Computed values

cesium sodium aluminum chloride Cs2NaAlCl6 in #225, Ag-for-Na substitution (AgNa), 1/4 substitution / DFT (PBEsol) / lattice constant a: 10.17 Å / mean distance from the doped site to its 6 nearest neighbours: 2.720 Å / change in volume per atom: -0.878 %